First-principles data

We ran MS2 on K2S5 (space group C2/m) (remark: doubtful: it includes the strain energy of another functional's geometry) and found that its formation energy is -0.57 eV/atom. In experiments on K2S5 (triclinic), the formation enthalpy is -475 kJ/mol, or -0.703 eV/atom.
When Cu4Co3 (space group R3m) is calculated with PET-OMat-S (machine-learned potential) (remark: without LO-TO splitting), the highest zone-center phonon frequency is 292 cm-1.
When PbCO3 (space group Pmmn) is calculated with r²SCAN+rVV10 (remark: doubtful), the hole mass (harmonic mean over directions) is 2.820 m_e.
When C4H4TlI3N2 (space group P-1) is calculated with r²SCAN+D3(BJ), the theoretical band gap is 2.16 eV.
We ran HSE06 on FeRb3H6 (space group Fm-3m) and found that its net magnetic moment is 0.10 μB/atom.
When Sb2AsS2 (space group C2/m) (ε_biax = +4.5% in the (100) plane, all other strains zero) is calculated with MN12-SX, the theoretical band gap is 1.02 eV.
When NiLuSi2 (space group Cmcm) is calculated with r2SCAN, the formation energy is -0.64 eV/atom.
When Sr2Co3Ag4 (space group Fmmm) is calculated with PBEsol (remark: not the ground state), the density of states within about 0.2 eV of the Fermi level is 0.725 states/eV per atom, the spin polarisation near the Fermi level is -58.58 % and the largest spin moment on one atom is 1.506 μB.